Calculated properties

1. ZnLi2Cl2Br2 (Cmmm): r²SCAN lowest optical phonon frequency at Γ (imaginary shown as negative) 64.72 cm⁻¹, mean electronic dielectric constant ε_∞ 3.306, direction-averaged n(0) 1.818